| formula | space group | functional | average volume per atom [Å³ per atom] |
|---|---|---|---|
| HgGeTeO6 | P312 | r2SCAN | 12.4 |